Compound	Space group	System	Theory	Remark	Result	measured
CaNi3(10-11) surface	R-3m, no. 166	terminated by a half-occupied layer of Ca over Ni	r2SCAN	-	outer atoms move out from slab middle (Ca) -0.14 Å	-
Ba2Ir2InSn3(001) surface	Cm, no. 8	terminated by Sn over BaIr and, on the other side, terminated by In over BaIr	r2SCAN	-	mean surface energy 0.80 J/m²; mean tensile surface stress averaged over directions 0.6 N/m	-
YAl3N4	Cm, no. 8	-	r2SCAN	-	energy above hull 276 meV/atom; cohesive energy 5.69 eV/atom; density 3.84 g/cm³	-
Magnéli phase V7O13	-	-	r2SCAN	-	formation energy -2.66 eV/atom	formation enthalpy = -4811.5 kJ/mol (298 K)
CdGa4Sb4Se	R3m	Tb on Cd's site	HSE06	4f levels left out	transition level above valence band (+1/0) 0.80 eV; transition level below conduction band (+1/0) 0.00 eV	-
monoclinic HfO2	P2_1/c, no. 14	sulfur substitutional on oxygen (S_O), on the 4e position, fractional coordinates 0.43, 0.17, 0.66	r2SCAN with HSE06 band edges	further charges may be stable	emission width at 300 K (electron capture at charge +2) 0.90 eV	-
α-SrAl2O4	-	chlorine substitutional on oxygen (Cl_O), 2a (0.34, 0.5, 0.33)	r2SCAN with HSE06 band edges	-	transition level above valence band (+1/-1) 5.06 eV; transition level below conduction band (+1/-1) 0.89 eV	-
SrTiN2	P4/nmm, no. 129	lithium substitutional on strontium (Li_Sr)	HSE06	-	transition level above valence band (0/-1) 0.01 eV; transition level below conduction band (0/-1) 1.94 eV	-